First-principles data

TaW3Ir2 (space group No. 65) by r2SCAN -> density of states within about 0.2 eV of the Fermi level 0.424 states/eV per atom, shear modulus (Hill average) 78.92 GPa, Young's modulus (Hill average) 218.6 GPa, Poisson's ratio (Hill average) 0.385, longitudinal speed of sound in a polycrystal 4.621 km/s, transverse speed of sound in a polycrystal 1.999 km/s